{"compound": "Ba2MgTeO6", "space_group": "Fm-3m", "method": "a calculation of effective masses (r²SCAN on HSE06's structure, without spin-orbit coupling)", "mean hole mass in r2SCAN [mₑ]": 2.13, "density-of-states mass of the electrons [mₑ]": 0.38, "electron mass in the lightest direction [mₑ]": 0.38, "electron mass in the heaviest direction [mₑ]": 0.38, "electrons' distance to the next band at their edge [eV]": 2.64, "density-of-states mass of the holes [mₑ]": 7.03}